Zinc on the lanthanum site in hexagonal lanthanum(III) oxide in P$\bar{3}$m1 (total magnetization (μB): 0 for q = -1, 1 for q = -2) was studied in r²SCAN (remark: one charge is never the lowest (negative U); the host also self-traps holes; such energies were too low in their lab check), where its vertical optical emission energy, defect to valence band, charge -2 before capture equals 2.67 eV.

Within r²SCAN-D4//PBE0-D3(BJ), the gas-phase reaction Hf(SiH3)Cl3 → Hf(SiH3)Cl2 + Cl (remark: not checked against measurements) is found to have a BDE at 298 K of 527.3 kJ mol⁻¹.

gaseous Mo(NCMe) (name: (acetonitrile)molybdenum) was studied in binary-encounter-Bethe (BEB) theory on Hartree-Fock orbitals with an ωB97M-V threshold (remark: not checked against measurements; Hartree-Fock's electronic state may differ from DFT's), where its peak electron-impact TICS equals 12.4 Å² and its incident electron energy at maximum ionization cross section equals 70 eV.

Within HSE06 ΔSCF on r²SCAN+rVV10 geometries, a surface Ga atom (bonded to 3 O, and to O of the adsorbate; 0.1 Å below the adsorbate-free surface's top heavy atom; Ga-O 1.81 to 1.87 Å, Ga-adsorbate O 1.87 Å) beside reacted acetic acid (split into C2H3O2 (on Ga) and H (on O)) on bare β-Ga$_2$O$_3$ (010) surface (adsorption density 0.73 nm⁻²) (remark: its lab check passed, but had no case like this; the surface is metastable, as it has a lower form; its calibration, in a metal, may not carry over; other products may be lower) is found to have a Ga 2p3/2 binding energy (referenced to the vacuum level of the adsorbate-free surface, calibrated to one measured line) of 1123.97 eV.

the reaction NiCp2* → Ni(Cp)* + (Cp)* on Ni/Si-terminated NiSi(111) precovered with 1.9 (Cp) per nm² (1.54 nm² cell) was studied in r²SCAN+rVV10//rev-vdW-DF2 (remark: the same calculation in rev-vdW-DF2 missed its lab check on clean surfaces' barriers; any barrier to entering the layer is left out; DFT didn't follow the whole path), where its transition-state energy referenced to the vapor-phase reactant equals -0.20 eV.

Within HSE, Si on Hf's site next to a vacancy of O in monoclinic HfO2 in P21/c (charge -1, spin 1/2, on the O site with 3 Hf at a mean 2.08 Å, about C1 symmetry, nucleus: O with 3 Hf at 2.04 to 2.14 Å, 2.88 Å from the atom with the most spin) is found to have a ¹⁷O principal hyperfine coupling constant (smallest in magnitude) of -14.2 MHz, an oxygen-17 hyperfine interaction tensor eigenvalue with the middle absolute value of -14.3 MHz, a ¹⁷O principal hyperfine coupling constant (largest in magnitude) of -18.9 MHz and a core spin-polarisation contribution to A$_{iso}$(¹⁷O) of 0.73 MHz.

the F-transfer step from adsorbed BF$_2$ to the W(110) surface, BF$_2$* → BF* + F* was studied in optB88-vdW//rev-vdW-DF2 (remark: the same calculation in rev-vdW-DF2 missed its lab check), where its reaction barrier measured from the adsorbed reactant equals 0.32 eV.

Within r²SCAN, an O atom (bonded to 1 In and 2 Zn; 3.75 Å from the defect) at interstitial H (charge -1; as a hydroxyl; nearest metals In at 2.5 Å, Zn at 2.5 Å, In at 2.6 Å, In at 2.6 Å and Zn at 2.7 Å) in amorphous oxide with a metal composition of In:Ga:Zn = 2:1:1 (remark: such values missed their lab check; a learned potential made the glass; metals trap two of the electrons, and in HSE06 such forms are almost never as stable as charge +1) is found to have a C_Q(¹⁷O) of 3.89 MHz and an electric field gradient asymmetry parameter of 0.51.

Within r²SCAN+rVV10, the band of the O-H stretch of hydrogen-bonded OH bonded to Si (the 2nd highest in wavenumber of 3 such; one mode per cell) at the reacting site after the step O-H* + Si(nPr)(OMe)3 → O-Si(nPr)(OMe)2* + MeOH on α-cristobalite SiO2(101) with 4.9 single silanols per nm² (1.6 nm² cell) (remark: such values missed their lab check in r2SCAN+rVV10; the product may have lower forms; rough for a hydrogen-bonded group) is found to have a Morse-corrected vibrational frequency of 3314 cm^-1.

Within PBEsol on r²SCAN geometries, interstitial O (2.3 Å into the electrode from the electrode's outer plane; nearest its centre are O at 0.0 Å, Ti at 2.1 Å and Ti at 2.1 Å) in a stack of TiN(001)/m-HfO$_2$(010)/TiN(001) stack with 3.7 extra O atoms per nm² (remark: atoms' shifts narrowly missed their lab check; one small model of the interface; includes a wider rearrangement of the stack; atoms move off their sites) is found to have an initial-state Ti 2p core-electron binding energy shift (ΔCEBE) induced by the defect on one atom lying 2.1 Å from its centre, the 3rd of 3 classes at that radius from highest to lowest value of -0.02 eV, an initial-state Ti 2p core-level shift (CLS) in binding energy due to the defect for a single atom at 2.1 Å from its centre (2nd highest in value of 3 inequivalent sites there) of 0.05 eV, an initial-state Ti 2p BE shift due to the defect for the atom with the highest of 3 distinct values 2.1 Å from its center of 0.18 eV, an initial-state Ti 2p binding energy shift due to the defect, for a single atom 2.2 Å from the defect centre of 0.11 eV, an initial-state Ti 2p binding energy shift due to the defect, for a single atom 2.3 Å from the defect centre of 0.12 eV and an initial-state N 1s binding energy shift due to the defect, for a single atom 2.5 Å from the defect centre of 0.28 eV.

penetration of atomic oxygen into the aluminum-terminated (110) surface of Al$_3$Ti (O areal density 1.4 nm⁻², initial state: most stable surface site, final state: most stable subsurface site no deeper than 2.15 Å) was studied in rev-vdW-DF2 + harmonic transition-state theory (remark: not checked against measurements), where its rate constant at 200 °C expressed as log₁₀(k/s⁻¹) equals -4.7, its rate constant at 300 °C expressed as log₁₀(k/s⁻¹) equals -1.7 and its rate constant at 400 °C expressed as log₁₀(k/s⁻¹) equals 0.5.

Within HSE06 band edges on the r²SCAN+rVV10 line-up, a short-circuited metal-insulator-metal stack (metal: Al(111), insulator: wurtzite Al$_{0.67}$Sc$_{0.33}$N(0001)) (8 cation planes thick, ordered alloy with zigzag chains of the rarer cation, fcc Al strained to fit the film, abrupt single-domain model, with 1 N removed and 1 O added for each outermost cation at its top interface, polarized toward the top interface) (remark: this method missed its lab check; an electrode reconstructed; carriers spilled into the film in r2SCAN+rVV10, so barriers and fields reflect a pinned band edge, not the interface) is found to have an n-type SBH (polarization away from the interface) of 1.04 eV, an E$_C$ − E$_F$ at the interface that the polarisation points towards of -0.14 eV, a hole Schottky barrier height with polarization pointing away from the interface of 2.88 eV and a hole barrier height for polarization directed toward the interface of 4.06 eV.

Within r²SCAN+rVV10, an unsupported (100) nanosheet comprising 6 cationic layers of m-ZrO$_2$ (P21/c) (double-sided H$_2$O adsorption, 1 per side per 28 Å² cell) (remark: not checked against measurements) is found to have an avg. bond length of surface O (CN = 2) of 1.98 Å, a mean Bader charge q$_B$ of μ_2-O at the surface of -1.22 e, an avg. bond length of surface O (CN = 4) of 2.23 Å, a mean Bader charge q$_B$ of μ_4-O at the surface of -1.37 e, a mean d(M–OH) for surface OH bonded to 1 cation of 2.05 Å and an average Bader charge of surface OH bonded to 1 cation of -0.66 e.

Mn at the [1$\bar{1}$0]-tilt Σ3 (112) coherent twin boundary in body-centered cubic Mo (sitting substitutionally on Mo positions, solute excess counted as 1.37 solute atoms per nm²) was studied in r²SCAN + Landauer transport (remark: this method missed its lab check on pure metals' clean boundaries; the functionals differ widely on the added resistance; what a magnetic solute adds depends strongly on the functional; the functionals differ on the solute's moment; may not be converged), where its change in specific resistance relative to the clean grain boundary equals 0.052 fΩ m², its AR equals 0.712 fΩ m², its mean reflection coefficient for electrons equals 46.1 % and its Landauer conductance per unit area equals 0.6471 ×10¹⁵ S/m².

Bi segregant at the N-terminated Cu(111)/WC-type TaN(0001) coincidence interface (solute occupying an Cu site 0.8 Å from the interface plane, one per 0.66 nm², surface cells matched 4:3, rotated by 30°, TaN strained -0.6% and -0.6%) was studied in r²SCAN (remark: not checked against measurements; an idealized interface, with no sites tried inside the TaN), where its segregation energy relative to a substitutional site in bulk Cu (negative = favorable segregation) equals 0.79 eV.

Within r²SCAN+rVV10, Ca-Zr co-doped wurtzite AlN with 8.33% Ca and 8.33% Zr on the cation sites ((0001)-oriented film at -1% biaxial strain, single Al$_{40}$Ca$_4$Zr$_4$N$_{48}$ special quasirandom structure) (remark: this method missed its lab check) is found to have a high-frequency relative permittivity ε$_∞$ perpendicular to c of 4.67 and an electronic dielectric constant along [0001] of 4.90.